| Formula | Space group | Functional | Result |
|---|---|---|---|
| BaSn2 | No. 227 | HSE06 hybrid DFT | calculated E_gap with SO coupling 0.00 eV |
| Rh9Ir2Cu | No. 123 | r2SCAN meta-GGA | calculated E_gap with SO coupling 0.00 eV |
| GeSi15 | P1 | HSE06 hybrid DFT | calculated E_gap with SO coupling 1.10 eV |
| Hf2Fe3Ga4 | No. 69 | r2SCAN meta-GGA | calculated E_gap with SO coupling 0.00 eV |
| La2PtZn5 | No. 63 | r2SCAN meta-GGA | calculated E_gap with SO coupling 0.00 eV |
| EuIr4B4 | No. 86 | r2SCAN meta-GGA | calculated E_gap with SO coupling 0.00 eV |
| Au5Zn3 | No. 123 | r2SCAN meta-GGA | calculated E_gap with SO coupling 0.00 eV |
| Ti8PtAu3 | No. 123 | r2SCAN meta-GGA | calculated E_gap with SO coupling 0.00 eV |
| Sc6AsTe3Se2 | No. 12 | r2SCAN meta-GGA | calculated E_gap with SO coupling 0.00 eV |
| HgAsP | No. 5 | HSE06 hybrid DFT | calculated E_gap with SO coupling 0.00 eV |
| YMgRh4Sb2 | No. 166 | r2SCAN meta-GGA | calculated E_gap with SO coupling 0.00 eV |
| Pd3Pt2Ag | No. 123 | r2SCAN meta-GGA | calculated E_gap with SO coupling 0.00 eV |
| LiPbRu2O8 | No. 12 | r2SCAN meta-GGA | calculated E_gap with SO coupling 0.00 eV |
| AgBiSbS4 | No. 74 | r²SCAN+rVV10 | calculated E_gap with SO coupling 0.00 eV |
| Ti5AuAl2 | I4/mmm | r2SCAN meta-GGA | calculated E_gap with SO coupling 0.00 eV |
| La2AgAu4Al3 | No. 115 | r2SCAN meta-GGA | calculated E_gap with SO coupling 0.00 eV |
| Sr3Al2SbO9 | No. 164 | r2SCAN meta-GGA | calculated E_gap with SO coupling 0.00 eV |
| HfTi2P | Cmcm | r2SCAN meta-GGA | calculated E_gap with SO coupling 0.00 eV |
| Zr2Ti3Sn4 | No. 14 | r2SCAN meta-GGA | calculated E_gap with SO coupling 0.00 eV |
| YAuTe2 | No. 44 | HSE06 hybrid DFT | calculated E_gap with SO coupling 0.00 eV |
| La5IrSb2 | Pnma | r²SCAN+rVV10 | calculated E_gap with SO coupling 0.00 eV |
| ordered In0.5Al0.5O | No. 166 | HSE06 hybrid DFT | calculated E_gap with SO coupling 0.38 eV; calculated direct band gap with SOC 0.38 eV |
| Ni3AgSb8 | R-3 | r2SCAN meta-GGA | calculated E_gap with SO coupling 0.00 eV |
| La8GeTe4S3 | No. 166 | r²SCAN+rVV10 | calculated E_gap with SO coupling 0.00 eV |
| Sr6RhAu3 | No. 14 | r2SCAN meta-GGA | calculated E_gap with SO coupling 0.00 eV |
| Y2SnGe | P21/m | r2SCAN meta-GGA | calculated E_gap with SO coupling 0.00 eV |
| Zr4Co3Ir | No. 47 | r2SCAN meta-GGA | calculated E_gap with SO coupling 0.00 eV |
| AuGeBi | No. 5 | HSE06 hybrid DFT | calculated E_gap with SO coupling 0.00 eV |
| BaCaAu2As2 | No. 164 | HSE06 hybrid DFT | calculated E_gap with SO coupling 0.00 eV |
| Ba5SrPt3 | P2/m | r2SCAN meta-GGA | calculated E_gap with SO coupling 0.00 eV |
| Y5SbSe5 | No. 12 | r²SCAN+rVV10 | calculated E_gap with SO coupling 0.00 eV |
| SrPtAuGa2 | No. 129 | r2SCAN meta-GGA | calculated E_gap with SO coupling 0.00 eV |